Relaxed structures from a DFT study of Zr at the Σ11 (113)[1-10] symmetric tilt grain boundary in fcc Rh

They can include metastable forms and reference structures, such as a clean host or a free molecule. Learned potentials proposed many of the starting structures, and made any amorphous part.

A periodic cell (Rh167Zr), relaxed in r2SCAN with the first 21 atoms held:
168
Lattice="9.4061 4.4566 0 0 8.9132 0 0 0 27.7499" pbc="T T T"
Rh 1.344 3.24 0
Rh 4.031 3.24 0
Rh 6.719 3.24 0
Rh 0 7.696 0
Rh 2.687 7.696 0
Rh 5.375 7.696 0
Rh 8.062 7.696 0
Rh 0 1.211 1.266
Rh 1.344 5.667 1.266
Rh 4.031 5.668 1.266
Rh 6.719 5.668 1.266
Rh 2.687 10.124 1.266
Rh 5.375 10.124 1.266
Rh 8.062 10.124 1.266
Rh 0 1.211 26.484
Rh 1.344 5.667 26.484
Rh 4.031 5.668 26.484
Rh 6.719 5.668 26.484
Rh 2.687 10.124 26.484
Rh 5.375 10.124 26.484
Rh 8.062 10.124 26.484
Rh -0.001 3.65 2.32
Rh 2.686 3.651 2.323
Rh 5.372 3.65 2.32
Rh 1.341 8.107 2.322
Rh 4.03 8.107 2.322
Rh 6.717 8.108 2.323
Rh 8.06 12.564 2.323
Rh 1.343 1.631 3.502
Rh 2.687 6.087 3.504
Rh 5.375 6.086 3.502
Rh 8.062 6.089 3.503
Rh 4.03 10.544 3.502
Rh 6.717 10.546 3.503
Rh 9.404 10.543 3.503
Rh 1.341 4.055 4.64
Rh 4.031 4.054 4.64
Rh 6.719 4.056 4.64
Rh 2.686 8.511 4.638
Rh 5.373 8.511 4.637
Rh 8.059 8.512 4.64
Rh 9.405 12.968 4.637
Rh 2.685 2.03 5.784
Rh 1.342 6.487 5.783
Rh 4.028 6.487 5.783
Rh 6.715 6.488 5.781
Rh 9.404 6.489 5.783
Rh 5.372 10.945 5.783
Rh 8.06 10.944 5.781
Rh 2.686 4.462 6.928
Rh 5.373 4.464 6.928
Rh 8.061 4.464 6.927
Rh 1.343 8.92 6.925
Rh 4.028 8.921 6.925
Rh 6.717 8.921 6.926
Rh 9.405 8.921 6.928
Rh 1.341 2.438 8.074
Rh 4.032 2.439 8.074
Rh -0.001 6.896 8.068
Rh 2.687 6.895 8.074
Rh 5.374 6.897 8.068
Rh 8.059 6.9 8.073
Rh 6.72 11.357 8.073
Rh 1.338 4.871 9.216
Rh 4.033 4.871 9.216
Rh 6.716 4.873 9.219
Rh 9.386 4.872 9.19
Rh 2.686 9.33 9.214
Rh 5.391 9.328 9.19
Rh 8.061 9.329 9.22
Rh 2.685 2.825 10.364
Rh 5.375 2.846 10.361
Rh 1.342 7.298 10.352
Rh 4.029 7.298 10.352
Rh 6.714 7.302 10.365
Rh 9.402 7.303 10.361
Rh 8.063 11.759 10.364
Rh 1.327 0.819 11.513
Rh 2.686 5.232 11.509
Rh 5.387 5.305 11.527
Rh 8.062 5.286 11.54
Rh 4.044 9.732 11.513
Rh 6.715 9.743 11.54
Rh 9.39 9.762 11.526
Rh 1.342 3.271 12.6
Rh 4.026 3.272 12.6
Rh 6.718 3.268 12.606
Rh 0.011 7.731 12.607
Rh 2.684 7.664 12.588
Rh 5.359 7.731 12.607
Rh 8.057 7.725 12.606
Rh 1.338 5.678 13.873
Rh 4.028 5.678 13.873
Rh 6.675 5.688 13.874
Rh 9.353 5.707 13.873
Zr 2.684 10.048 13.874
Rh 8.097 10.144 13.874
Rh 5.419 10.163 13.874
Rh 1.342 3.271 15.149
Rh 4.026 3.271 15.149
Rh 6.717 3.267 15.144
Rh 0.01 7.731 15.142
Rh 5.357 7.731 15.143
Rh 8.056 7.724 15.144
Rh 2.684 7.664 15.162
Rh 1.327 0.82 16.235
Rh 2.686 5.233 16.239
Rh 5.387 5.305 16.222
Rh 8.062 5.287 16.209
Rh 4.044 9.733 16.235
Rh 6.716 9.743 16.208
Rh 9.39 9.762 16.222
Rh 2.685 2.826 17.385
Rh 5.374 2.846 17.388
Rh 1.341 7.298 17.397
Rh 4.029 7.298 17.396
Rh 6.714 7.302 17.384
Rh 9.402 7.303 17.388
Rh 8.063 11.759 17.384
Rh 1.338 4.869 18.533
Rh 4.032 4.869 18.534
Rh 6.716 4.872 18.53
Rh 2.685 9.328 18.535
Rh 8.061 9.328 18.53
Rh 9.386 4.87 18.56
Rh 5.391 9.327 18.559
Rh 1.341 2.439 19.675
Rh 4.031 2.439 19.675
Rh 2.686 6.895 19.675
Rh 5.373 6.897 19.682
Rh 8.058 6.9 19.676
Rh 6.72 11.357 19.676
Rh 9.405 11.353 19.682
Rh 2.686 4.462 20.821
Rh 5.373 4.464 20.822
Rh 8.06 4.464 20.823
Rh 1.343 8.92 20.824
Rh 4.028 8.92 20.824
Rh 6.717 8.921 20.823
Rh 9.405 8.92 20.822
Rh 2.685 2.03 21.966
Rh 1.342 6.486 21.967
Rh 4.028 6.487 21.967
Rh 6.715 6.487 21.969
Rh 9.404 6.488 21.967
Rh 5.372 10.945 21.966
Rh 8.06 10.944 21.968
Rh 1.341 4.056 23.109
Rh 4.03 4.056 23.109
Rh 6.719 4.057 23.109
Rh 2.686 8.512 23.111
Rh 5.373 8.512 23.112
Rh 8.059 8.514 23.109
Rh 9.404 12.969 23.112
Rh 1.342 1.631 24.248
Rh 2.686 6.087 24.247
Rh 5.374 6.086 24.248
Rh 8.061 6.089 24.247
Rh 4.029 10.544 24.248
Rh 6.717 10.545 24.247
Rh 9.404 10.543 24.248
Rh 2.686 3.649 25.428
Rh 5.372 3.649 25.43
Rh 1.341 8.105 25.428
Rh 4.029 8.106 25.429
Rh 6.717 8.107 25.428
Rh 9.405 8.106 25.43
Rh 8.06 12.563 25.428

A periodic cell (Rh167Zr), relaxed in r2SCAN with the first 21 atoms held:
168
Lattice="9.4061 4.4566 0 0 8.9132 0 0 0 27.7499" pbc="T T T"
Rh 1.344 3.24 0
Rh 4.031 3.24 0
Rh 6.719 3.24 0
Rh 0 7.696 0
Rh 2.687 7.696 0
Rh 5.375 7.696 0
Rh 8.062 7.696 0
Rh 0 1.211 1.266
Rh 1.344 5.667 1.266
Rh 4.031 5.668 1.266
Rh 6.719 5.668 1.266
Rh 2.687 10.124 1.266
Rh 5.375 10.124 1.266
Rh 8.062 10.124 1.266
Rh 0 1.211 26.484
Rh 1.344 5.667 26.484
Rh 4.031 5.668 26.484
Rh 6.719 5.668 26.484
Rh 2.687 10.124 26.484
Rh 5.375 10.124 26.484
Rh 8.062 10.124 26.484
Rh 2.686 3.652 2.322
Rh 5.372 3.652 2.323
Rh 1.342 8.107 2.324
Rh 4.03 8.107 2.322
Rh 6.718 8.109 2.324
Rh 9.405 8.109 2.322
Rh 8.06 12.563 2.322
Rh 1.343 1.632 3.502
Rh 2.688 6.088 3.504
Rh 5.377 6.089 3.505
Rh 8.062 6.088 3.501
Rh 4.03 10.545 3.501
Rh 6.715 10.546 3.505
Rh 9.405 10.545 3.504
Rh 1.342 4.056 4.641
Rh 4.029 4.057 4.639
Rh 6.718 4.056 4.637
Rh 0 8.513 4.639
Rh 2.685 8.513 4.639
Rh 5.372 8.512 4.637
Rh 8.062 8.514 4.639
Rh 0 2.033 5.782
Rh 2.683 2.033 5.782
Rh 1.341 6.489 5.784
Rh 4.028 6.489 5.782
Rh 6.717 6.489 5.784
Rh 5.372 10.946 5.783
Rh 8.061 10.946 5.782
Rh 2.686 4.465 6.932
Rh 5.375 4.468 6.927
Rh 8.065 4.466 6.924
Rh 1.342 8.924 6.932
Rh 4.026 8.923 6.925
Rh 6.715 8.925 6.927
Rh 9.405 8.921 6.932
Rh 4.049 2.44 8.048
Rh 8.043 6.896 8.048
Rh 1.343 2.447 8.082
Rh 2.688 6.897 8.073
Rh 5.372 6.898 8.069
Rh 6.72 11.355 8.069
Rh 9.404 11.354 8.073
Rh 0.002 0.424 9.218
Rh 1.342 4.872 9.236
Rh 4.03 4.877 9.222
Rh 6.718 4.878 9.221
Rh 2.682 9.337 9.218
Rh 5.373 9.334 9.221
Rh 8.06 9.334 9.222
Rh 2.692 2.841 10.346
Rh 1.342 7.273 10.35
Rh 4.037 7.328 10.341
Rh 9.398 7.298 10.346
Rh 8.053 11.785 10.34
Rh 5.375 2.849 10.352
Rh 6.715 7.305 10.352
Rh 1.342 0.8 11.545
Rh 2.703 5.296 11.536
Rh 5.378 5.283 11.543
Rh 8.073 5.29 11.539
Rh 4.017 9.747 11.539
Rh 6.712 9.74 11.543
Rh 9.387 9.753 11.537
Rh 4.073 3.246 12.602
Rh 6.752 3.264 12.605
Rh 2.687 7.714 12.607
Rh 5.336 7.72 12.605
Rh 8.015 7.702 12.601
Rh 9.401 12.171 12.607
Zr 1.341 3.258 12.704
Rh 9.353 5.647 13.887
Rh 1.34 5.745 13.898
Rh 4.018 5.671 13.871
Rh 6.701 5.684 13.879
Rh 2.732 10.105 13.887
Rh 5.385 10.14 13.878
Rh 8.067 10.127 13.871
Rh 4.017 3.257 15.144
Rh 6.721 3.254 15.143
Rh 5.366 7.71 15.144
Rh 8.069 7.714 15.144
Rh 1.34 3.286 15.228
Rh 2.689 7.714 15.163
Rh 9.397 12.17 15.163
Rh 1.342 0.822 16.207
Rh 2.693 5.279 16.219
Rh 5.373 5.275 16.203
Rh 8.06 5.279 16.215
Rh 4.03 9.736 16.214
Rh 6.717 9.731 16.203
Rh 9.397 9.736 16.219
Rh 2.704 2.825 17.425
Rh 5.377 2.84 17.385
Rh 1.341 7.294 17.397
Rh 4.033 7.295 17.395
Rh 6.711 7.296 17.386
Rh 9.384 7.282 17.426
Rh 8.055 11.752 17.395
Rh 1.342 4.866 18.533
Rh 4.033 4.87 18.532
Rh 6.713 4.872 18.532
Rh 9.403 4.865 18.533
Rh 2.687 9.322 18.533
Rh 5.376 9.328 18.533
Rh 8.056 9.327 18.531
Rh 1.342 2.436 19.683
Rh 4.034 2.438 19.679
Rh 2.687 6.894 19.675
Rh 5.373 6.897 19.676
Rh 8.057 6.895 19.679
Rh 6.717 11.353 19.676
Rh 9.404 11.35 19.675
Rh 2.685 4.461 20.822
Rh 5.373 4.463 20.823
Rh 8.059 4.461 20.821
Rh 1.342 8.916 20.821
Rh 4.031 8.918 20.821
Rh 6.716 8.919 20.823
Rh 9.404 8.918 20.822
Rh 2.685 2.028 21.968
Rh 1.341 6.485 21.965
Rh 4.029 6.485 21.966
Rh 6.716 6.486 21.966
Rh 9.403 6.485 21.968
Rh 5.372 10.943 21.966
Rh 8.059 10.942 21.966
Rh 1.342 4.055 23.109
Rh 4.03 4.055 23.11
Rh 6.717 4.055 23.11
Rh 2.686 8.511 23.109
Rh 5.373 8.511 23.11
Rh 8.06 8.512 23.11
Rh 9.404 12.968 23.109
Rh 1.342 1.63 24.247
Rh 2.686 6.086 24.247
Rh 5.372 6.086 24.249
Rh 8.06 6.086 24.247
Rh 4.03 10.543 24.247
Rh 6.718 10.542 24.249
Rh 9.405 10.543 24.247
Rh 2.685 3.649 25.427
Rh 5.373 3.648 25.428
Rh 1.341 8.105 25.427
Rh 4.029 8.106 25.427
Rh 6.716 8.105 25.427
Rh 9.404 8.106 25.427
Rh 8.06 12.562 25.427

A periodic cell (Rh167Zr), relaxed in r2SCAN with the first 21 atoms held:
168
Lattice="9.4061 4.4566 0 0 8.9132 0 0 0 27.7499" pbc="T T T"
Rh 1.344 3.24 0
Rh 4.031 3.24 0
Rh 6.719 3.24 0
Rh 0 7.696 0
Rh 2.687 7.696 0
Rh 5.375 7.696 0
Rh 8.062 7.696 0
Rh 0 1.211 1.266
Rh 1.344 5.667 1.266
Rh 4.031 5.668 1.266
Rh 6.719 5.668 1.266
Rh 2.687 10.124 1.266
Rh 5.375 10.124 1.266
Rh 8.062 10.124 1.266
Rh 0 1.211 26.484
Rh 1.344 5.667 26.484
Rh 4.031 5.668 26.484
Rh 6.719 5.668 26.484
Rh 2.687 10.124 26.484
Rh 5.375 10.124 26.484
Rh 8.062 10.124 26.484
Rh 2.686 3.651 2.323
Rh 5.375 3.652 2.325
Rh 1.342 8.108 2.322
Rh 4.029 8.107 2.32
Rh 6.715 8.108 2.326
Rh 9.404 8.107 2.324
Rh 8.061 12.564 2.321
Rh 1.343 1.631 3.504
Rh 0 6.088 3.503
Rh 2.686 6.088 3.502
Rh 5.373 6.088 3.5
Rh 8.062 6.089 3.503
Rh 4.03 10.545 3.502
Rh 6.719 10.544 3.501
Rh 1.342 4.055 4.641
Rh 4.029 4.056 4.639
Rh 6.718 4.057 4.638
Rh 0 8.512 4.638
Rh 2.684 8.512 4.638
Rh 5.373 8.513 4.638
Rh 8.062 8.513 4.64
Rh 2.685 2.031 5.786
Rh 1.342 6.488 5.788
Rh 4.027 6.489 5.781
Rh 6.715 6.492 5.783
Rh 9.403 6.488 5.786
Rh 5.374 10.949 5.782
Rh 8.062 10.945 5.781
Rh 2.688 4.464 6.93
Rh 5.372 4.466 6.929
Rh 8.042 4.463 6.902
Rh 1.342 8.925 6.93
Rh 4.048 8.92 6.903
Rh 6.718 8.923 6.93
Rh 9.402 8.921 6.93
Rh 1.343 2.439 8.085
Rh 4.033 2.443 8.076
Rh -0.001 6.904 8.073
Rh 2.687 6.903 8.073
Rh 5.376 6.901 8.08
Rh 8.059 6.9 8.075
Rh 6.716 11.358 8.08
Rh 1.342 4.853 9.208
Rh 4.04 4.902 9.212
Rh 6.717 4.878 9.223
Rh 9.393 4.873 9.202
Rh 2.697 9.329 9.202
Rh 5.373 9.335 9.223
Rh 8.049 9.358 9.212
Rh 2.704 2.858 10.349
Rh 9.386 7.315 10.349
Rh 5.377 2.847 10.368
Rh 1.342 7.277 10.359
Rh 4.019 7.312 10.369
Rh 6.712 7.304 10.367
Rh 8.071 11.768 10.369
Rh 0.003 5.274 11.548
Rh 2.681 5.274 11.548
Rh 8.024 5.272 11.549
Zr 1.341 0.829 11.579
Rh 5.332 5.277 11.555
Rh 4.065 9.729 11.55
Rh 6.758 9.734 11.555
Rh 4.016 3.241 12.611
Rh 1.341 3.292 12.627
Rh 6.708 3.252 12.614
Rh 2.708 7.684 12.624
Rh 5.38 7.71 12.614
Rh 8.071 7.698 12.611
Rh 9.38 12.141 12.624
Rh 4.038 5.644 13.907
Rh 1.34 5.718 13.904
Rh 6.716 5.681 13.887
Rh 9.388 5.704 13.93
Rh 5.37 10.137 13.887
Rh 8.046 10.1 13.907
Rh 2.697 10.161 13.93
Rh 6.717 3.254 15.148
Rh 5.37 7.711 15.148
Rh 1.34 3.257 15.161
Rh 4.036 3.259 15.152
Rh 2.69 7.72 15.151
Rh 8.052 7.714 15.153
Rh 9.397 12.176 15.151
Rh 1.342 0.819 16.215
Rh 2.686 5.276 16.21
Rh 5.373 5.274 16.218
Rh 8.046 5.268 16.237
Rh 4.044 9.724 16.237
Rh 6.717 9.731 16.218
Rh 9.404 9.733 16.21
Rh 2.687 2.836 17.396
Rh 5.376 2.839 17.396
Rh 1.342 7.292 17.392
Rh 4.03 7.291 17.395
Rh 6.714 7.296 17.396
Rh 9.402 7.293 17.397
Rh 8.06 11.748 17.395
Rh 1.342 4.869 18.533
Rh 4.028 4.869 18.534
Rh 6.716 4.87 18.534
Rh 9.404 4.867 18.535
Rh 2.685 9.323 18.535
Rh 5.374 9.327 18.534
Rh 8.062 9.325 18.534
Rh 1.343 2.438 19.676
Rh 4.03 2.438 19.677
Rh 0 6.895 19.677
Rh 2.685 6.895 19.677
Rh 5.373 6.895 19.678
Rh 8.062 6.894 19.677
Rh 6.718 11.352 19.679
Rh 2.686 4.462 20.822
Rh 5.374 4.462 20.82
Rh 8.061 4.461 20.824
Rh 1.342 8.919 20.823
Rh 4.029 8.918 20.824
Rh 6.716 8.919 20.82
Rh 9.404 8.918 20.821
Rh 2.685 2.029 21.966
Rh 1.341 6.485 21.966
Rh 4.028 6.484 21.966
Rh 6.716 6.486 21.966
Rh 9.404 6.485 21.966
Rh 5.372 10.943 21.966
Rh 8.06 10.941 21.966
Rh 1.342 4.055 23.11
Rh 4.028 4.054 23.111
Rh 6.716 4.055 23.109
Rh 2.686 8.511 23.111
Rh 5.374 8.512 23.109
Rh 8.062 8.511 23.111
Rh 9.404 12.968 23.111
Rh 1.342 1.63 24.247
Rh 2.686 6.086 24.248
Rh 5.373 6.087 24.247
Rh 8.061 6.086 24.247
Rh 4.03 10.542 24.248
Rh 6.718 10.543 24.247
Rh 9.405 10.543 24.248
Rh 2.685 3.649 25.428
Rh 5.373 3.649 25.428
Rh 1.341 8.106 25.427
Rh 4.029 8.106 25.428
Rh 6.716 8.105 25.428
Rh 9.404 8.105 25.428
Rh 8.06 12.562 25.428

A periodic cell (Rh167Zr), relaxed in r2SCAN with the first 21 atoms held:
168
Lattice="9.4061 4.4566 0 0 8.9132 0 0 0 27.7499" pbc="T T T"
Rh 1.344 3.24 0
Rh 4.031 3.24 0
Rh 6.719 3.24 0
Rh 0 7.696 0
Rh 2.687 7.696 0
Rh 5.375 7.696 0
Rh 8.062 7.696 0
Rh 0 1.211 1.266
Rh 1.344 5.667 1.266
Rh 4.031 5.668 1.266
Rh 6.719 5.668 1.266
Rh 2.687 10.124 1.266
Rh 5.375 10.124 1.266
Rh 8.062 10.124 1.266
Rh 0 1.211 26.484
Rh 1.344 5.667 26.484
Rh 4.031 5.668 26.484
Rh 6.719 5.668 26.484
Rh 2.687 10.124 26.484
Rh 5.375 10.124 26.484
Rh 8.062 10.124 26.484
Rh 2.686 3.651 2.323
Rh 5.372 3.652 2.322
Rh 1.343 8.107 2.322
Rh 4.028 8.107 2.322
Rh 6.716 8.107 2.319
Rh 9.405 8.109 2.322
Rh 8.062 12.564 2.319
Rh 1.344 1.633 3.5
Rh 0 6.089 3.503
Rh 2.687 6.087 3.504
Rh 5.373 6.089 3.503
Rh 8.062 6.089 3.502
Rh 4.029 10.546 3.5
Rh 6.717 10.546 3.502
Rh 1.342 4.056 4.643
Rh 4.03 4.056 4.643
Rh 6.719 4.06 4.639
Rh 0.001 8.513 4.636
Rh 2.686 8.512 4.644
Rh 5.371 8.513 4.636
Rh 8.059 8.516 4.639
Rh 2.685 2.037 5.783
Rh 1.339 6.489 5.786
Rh 4.031 6.489 5.786
Rh 6.715 6.49 5.784
Rh 9.387 6.488 5.757
Rh 5.389 10.944 5.757
Rh 8.061 10.946 5.784
Rh 2.686 4.461 6.943
Rh 5.376 4.47 6.933
Rh 8.061 4.471 6.935
Rh 1.345 8.928 6.93
Rh 4.028 8.928 6.93
Rh 6.717 8.927 6.935
Rh 9.402 8.927 6.933
Rh 1.325 2.437 8.056
Rh 4.048 2.437 8.057
Rh 2.687 6.87 8.064
Rh 5.386 6.93 8.065
Rh 8.06 6.903 8.075
Rh 6.72 11.36 8.075
Rh 9.394 11.387 8.065
Rh 0.009 0.432 9.233
Rh 1.329 4.894 9.219
Rh 4.042 4.893 9.218
Rh 6.722 4.88 9.227
Rh 2.686 9.305 9.222
Rh 5.362 9.345 9.233
Rh 8.056 9.337 9.227
Zr 2.686 2.847 10.389
Rh 5.407 2.843 10.367
Rh 1.346 7.299 10.374
Rh 4.025 7.299 10.374
Rh 6.677 7.298 10.368
Rh 9.369 7.299 10.367
Rh 8.099 11.755 10.368
Rh 0.005 5.26 11.546
Rh 5.367 5.26 11.546
Rh 1.325 0.806 11.58
Rh 2.686 5.302 11.584
Rh 8.059 5.269 11.553
Rh 4.046 9.719 11.58
Rh 6.719 9.726 11.553
Rh 6.73 3.25 12.616
Rh 2.685 7.75 12.641
Rh 5.381 7.678 12.631
Rh 8.045 7.707 12.616
Rh 9.394 12.134 12.631
Rh 1.294 3.275 12.656
Rh 4.076 3.276 12.656
Rh 1.339 5.683 13.892
Rh 4.028 5.683 13.893
Rh 6.709 5.681 13.883
Rh 9.394 5.68 13.892
Rh 5.378 10.136 13.892
Rh 8.063 10.138 13.882
Rh 2.683 10.15 13.871
Rh 1.347 3.247 15.183
Rh 4.021 3.247 15.183
Rh 6.714 3.254 15.154
Rh 2.684 7.707 15.16
Rh 5.373 7.712 15.158
Rh 8.06 7.711 15.154
Rh 9.401 12.169 15.158
Rh 1.34 0.815 16.215
Rh 2.686 5.274 16.217
Rh 5.375 5.272 16.217
Rh 8.058 5.272 16.211
Rh 4.032 9.728 16.215
Rh 6.72 9.728 16.212
Rh 9.402 9.729 16.217
Rh 2.685 2.835 17.409
Rh 5.376 2.834 17.398
Rh 1.34 7.292 17.394
Rh 4.03 7.292 17.394
Rh 6.718 7.292 17.396
Rh 9.4 7.291 17.398
Rh 8.059 11.749 17.395
Rh 1.34 4.869 18.535
Rh 4.031 4.869 18.536
Rh 6.717 4.867 18.534
Rh 9.403 4.867 18.533
Rh 2.686 9.322 18.534
Rh 5.374 9.324 18.533
Rh 8.06 9.323 18.534
Rh 1.343 2.436 19.677
Rh 4.03 2.436 19.677
Rh 2.686 6.894 19.677
Rh 5.374 6.894 19.677
Rh 8.06 6.893 19.679
Rh 6.718 11.35 19.679
Rh 9.404 11.35 19.677
Rh 2.686 4.461 20.822
Rh 5.373 4.46 20.822
Rh 8.061 4.461 20.822
Rh 1.341 8.917 20.821
Rh 4.03 8.917 20.822
Rh 6.717 8.917 20.822
Rh 9.404 8.917 20.822
Rh 2.685 2.028 21.967
Rh 1.341 6.484 21.966
Rh 4.029 6.485 21.966
Rh 6.716 6.484 21.967
Rh 9.403 6.484 21.968
Rh 5.373 10.941 21.968
Rh 8.06 10.941 21.967
Rh 1.342 4.054 23.11
Rh 4.03 4.054 23.11
Rh 6.717 4.054 23.11
Rh 2.686 8.51 23.109
Rh 5.373 8.511 23.11
Rh 8.061 8.511 23.11
Rh 9.404 12.967 23.11
Rh 1.342 1.629 24.247
Rh 2.686 6.086 24.248
Rh 5.373 6.086 24.248
Rh 8.06 6.086 24.247
Rh 4.03 10.542 24.248
Rh 6.718 10.543 24.248
Rh 9.405 10.543 24.248
Rh 2.685 3.648 25.427
Rh 5.373 3.649 25.428
Rh 1.342 8.105 25.427
Rh 4.029 8.105 25.427
Rh 6.716 8.105 25.428
Rh 9.404 8.105 25.428
Rh 8.06 12.562 25.429

A slab (Rh167Zr), relaxed in r2SCAN with the first 21 atoms held:
168
Lattice="9.4061 4.4566 0 0 8.9132 0 0 0 39.15" pbc="T T F"
Rh 1.341 5.662 18.885
Rh 4.028 5.662 18.885
Rh 6.716 5.662 18.885
Rh 9.403 5.662 18.885
Rh 2.685 10.119 18.885
Rh 5.372 10.119 18.885
Rh 8.059 10.119 18.885
Rh 1.341 3.236 20.149
Rh 4.028 3.236 20.149
Rh 6.716 3.236 20.149
Rh 2.685 7.693 20.149
Rh 5.372 7.693 20.149
Rh 8.059 7.693 20.149
Rh 9.403 12.149 20.149
Rh 1.341 5.663 21.413
Rh 4.028 5.664 21.413
Rh 6.716 5.664 21.413
Rh 9.403 5.664 21.413
Rh 2.685 10.12 21.413
Rh 5.372 10.12 21.413
Rh 8.059 10.12 21.413
Rh 1.339 5.696 6.475
Rh 4.027 5.696 6.475
Rh 6.714 5.696 6.475
Rh 9.402 5.696 6.475
Rh 2.683 10.152 6.475
Rh 5.37 10.152 6.475
Rh 8.058 10.152 6.475
Rh 1.341 3.25 7.439
Rh 4.028 3.25 7.439
Rh 6.716 3.25 7.439
Rh 2.684 7.707 7.439
Rh 5.372 7.707 7.439
Rh 8.059 7.707 7.439
Rh 9.403 12.164 7.439
Rh 1.34 0.786 8.644
Rh 2.684 5.243 8.644
Rh 5.371 5.243 8.644
Rh 8.059 5.243 8.644
Rh 4.028 9.699 8.644
Rh 6.715 9.699 8.644
Rh 9.403 9.699 8.644
Rh 2.684 2.831 9.774
Rh 5.371 2.831 9.774
Rh 1.34 7.288 9.774
Rh 4.027 7.288 9.774
Rh 6.715 7.288 9.774
Rh 9.402 7.288 9.774
Rh 8.059 11.744 9.774
Rh 1.341 4.86 10.91
Rh 4.028 4.86 10.91
Rh 6.716 4.86 10.91
Rh 9.403 4.86 10.91
Rh 2.684 9.317 10.91
Rh 5.372 9.317 10.91
Rh 8.059 9.317 10.91
Rh 1.339 2.429 12.05
Rh 4.027 2.429 12.05
Rh 2.683 6.886 12.05
Rh 5.371 6.886 12.05
Rh 8.058 6.886 12.05
Rh 6.714 11.343 12.05
Rh 9.402 11.342 12.05
Rh 2.683 4.455 13.215
Rh 5.37 4.455 13.215
Rh 8.058 4.455 13.215
Rh 1.339 8.911 13.215
Rh 4.027 8.911 13.215
Rh 6.714 8.911 13.215
Rh 9.402 8.911 13.215
Rh 2.683 2.023 14.35
Rh 1.339 6.48 14.35
Rh 4.027 6.48 14.35
Rh 6.714 6.48 14.35
Rh 9.402 6.48 14.35
Rh 5.37 10.937 14.35
Rh 8.058 10.937 14.35
Rh 1.34 4.046 15.504
Rh 4.027 4.046 15.503
Rh 6.715 4.046 15.503
Rh 2.684 8.503 15.503
Rh 5.371 8.503 15.503
Rh 8.059 8.503 15.503
Rh 9.402 12.959 15.503
Rh 1.34 1.622 16.641
Rh 2.684 6.079 16.641
Rh 5.371 6.079 16.641
Rh 8.058 6.079 16.641
Rh 4.027 10.535 16.641
Rh 6.715 10.535 16.641
Rh 9.402 10.535 16.641
Rh 2.684 3.643 17.82
Rh 5.371 3.643 17.821
Rh 1.34 8.1 17.82
Rh 4.027 8.1 17.821
Rh 6.715 8.1 17.821
Rh 9.402 8.1 17.82
Rh 8.059 12.556 17.821
Rh 2.684 3.644 22.474
Rh 5.374 3.645 22.478
Rh 1.34 8.101 22.472
Rh 4.025 8.101 22.473
Rh 6.712 8.102 22.478
Rh 9.401 8.101 22.474
Rh 8.06 12.557 22.472
Rh 1.34 1.623 23.657
Rh 2.682 6.08 23.657
Rh 5.37 6.08 23.654
Rh 8.059 6.081 23.655
Rh 4.028 10.537 23.655
Rh 6.717 10.537 23.655
Rh 9.404 10.537 23.657
Rh 1.34 4.049 24.797
Rh 4.028 4.048 24.796
Rh 6.72 4.05 24.796
Rh 2.68 8.507 24.8
Rh 5.367 8.506 24.796
Rh 8.058 8.505 24.796
Rh 9.405 12.963 24.8
Rh 2.683 2.023 25.939
Rh 1.34 6.485 25.944
Rh 4.023 6.481 25.937
Rh 6.713 6.482 25.937
Rh 9.403 6.479 25.939
Rh 5.372 10.939 25.937
Rh 8.062 10.938 25.937
Rh 2.686 4.454 27.093
Rh 5.369 4.454 27.089
Rh 8.046 4.454 27.078
Rh 1.34 8.921 27.114
Rh 4.04 8.91 27.078
Rh 6.716 8.91 27.089
Rh 9.4 8.911 27.094
Rh 4.024 2.428 28.247
Rh 2.682 6.897 28.248
Rh 5.372 6.886 28.247
Rh 8.063 6.884 28.246
Rh 6.715 11.343 28.246
Rh 9.405 11.354 28.248
Rh 1.34 2.429 28.264
Rh 0.003 0.41 29.398
Rh 1.341 4.854 29.351
Rh 4.039 4.872 29.353
Rh 6.717 4.854 29.36
Rh 2.677 9.322 29.397
Rh 5.37 9.311 29.361
Rh 8.047 9.328 29.352
Rh 2.684 2.823 30.517
Rh 5.368 2.81 30.512
Rh 1.34 7.281 30.543
Rh 4.015 7.29 30.525
Rh 6.718 7.267 30.513
Rh 9.402 7.281 30.516
Rh 8.071 11.746 30.525
Rh 2.695 5.266 31.64
Rh 9.391 9.723 31.64
Rh 5.332 5.268 31.714
Rh 8.018 5.25 31.702
Rh 4.069 9.708 31.702
Rh 6.754 9.724 31.712
Zr 1.34 0.83 31.967
Rh 3.994 3.24 32.694
Rh 6.678 3.261 32.687
Rh 5.407 7.718 32.687
Rh 8.09 7.696 32.694
Rh 1.338 3.354 32.763
Rh 2.735 7.645 32.763
Rh 9.351 12.102 32.763
